crystal, space group, case, functional, remark, electron effective mass m* [m_e], measured
CdS, P6_3mc, -, PBE+U, -, 0.13, CdS (phase not stated): electron mass 0.2 m_e (isotropic)
HfPbSi2O8, Imm2, at 5 GPa, revPBE, -, 0.29, -
HfSnTe2Se2, C2, "+1.5% uniaxial strain along [100], other dimensions held", GLLB-SC, -, 0.52, -
demicheleite-(Br) (BiSBr), Pnma, -3% biaxial strain in the (100) plane, PBE+D3, -, 0.30, -
PbB2SiO6, R-3, -, PBE, -, 1.45, -
LuGaO3, R3c, -, LDA, -, 0.38, -
ordered Mg0.5Zn0.5SiO3, R3, -, PBE, -, 0.39, -
ordered AlP0.75As0.25, R3m, +1% uniaxial strain along [11-20], r2SCAN+D4, -, 0.34, -
ordered Sn0.5Si0.5C, R3m, -, LDA, -, 0.32, -
InTe, -, two-dimensional structure, PBEsol, doubtful, 0.14, -
brookite (TiO2), -, -1.6% biaxial strain in the (010) plane, GFN1-xTB (tight binding), doubtful, 2.73, "unstrained TiO2 (anatase, I41/amd): electron mass 1 m_e (approximate)"
ordered W0.25Mo0.75S2, Imm2, +1.6% biaxial strain in the (010) plane, GFN1-xTB (tight binding), doubtful: it relaxed to a cell whose proportions differ from the given one's by over 8%, 0.79, -
ordered WS0.25Se1.75, P3m1, -1.2% biaxial strain in the (0001) plane, PBE+D3(BJ), -, 0.46, -
PbSiCSe, R3m, at 2 GPa, PBE, doubtful, 0.16, -
TiGeO4, P-421m, on the lattice of HfGeO4, r2SCAN, -, 1.75, -
LaBiAl2O6, P4/nbm, -, r2SCAN+D3(BJ), -, 0.59, -
MgB2HfO6, R-3, -, LDA, -, 1.86, -
LiPO2, P4mm, -, LDA, -, 0.56, -
ordered Ga0.25Al0.75P0.75As0.25, Cm, +1% biaxial strain in the (001) plane, GLLB-SC, -, 0.40, -
Pb5CdSe6, C2/m, -, WC, doubtful, 0.17, -
InAl3O6, R3, -, PBE+D3, -, 0.36, -
HfZrGeSiO8, P-1, -, r2SCAN, -, 0.45, -
Sb2Te3, Pnma, +1.2% uniaxial strain along [001], PBE+D3(BJ), "doubtful: the k-points may have missed a band edge, or a crossing of bands", 0.09, -
ordered Sr0.5Ca0.5HfO3, I-42m, -, r2SCAN, -, 0.82, -